Calculated properties

Crystal & Symmetry & System & Method & Remark & Result \\
\hline
AsNi$_{11}$Si$_{4}$ & Ama2 & far pair & DFT-LDA & - & density of electronic states g(E) within roughly 0.4 eV on either side of the Fermi level 0.661 states/eV per atom \\
STe$_{2}$Y$_{2}$ & R3m & - & r²SCAN+D3(BJ) & doubtful & average electron effective mass 0.61 m0 \\
Pd$_{2}$Si$_{2}$Sr & - & (100)-cut slab, about 8 Å thick, with Pt for the outermost Pd & HSE & - & computed electronic band gap 0.00 eV \\
Ge$_{5}$Si & R32 & substitutional Sn impurity at the Si site, 1 in 8 & r²SCAN+SOC & doubtful: it includes the strain energy of another functional's geometry & substitution energy E$_{sub}$ 0.31 eV \\
ScZrCu4Ga2 & P-6m2 & (11-20) surface, 6.2 Å film & r²SCAN & - & electron work function 4.52 eV \\
CrMn$_{4}$Nb$_{5}$(101) slab & P4/mmm & 11.9 Å film & HSEsol & - & computed electronic band gap 0.00 eV \\
Pt$_{3}$Rh(11$\bar{2}$0) slab & R$\bar{3}$m & 5.5 Å film & r²SCAN+SOC & doubtful: it includes the strain energy of another functional's geometry & surface energy γ 2.22 J m-2 \\
Ca$_{2}$GeS$_{4}$(010) slab & Fddd & 12.1 Å film & HISS+SOC & doubtful: it includes the strain energy of another functional's geometry & surface energy γ 0.63 J m-2 \\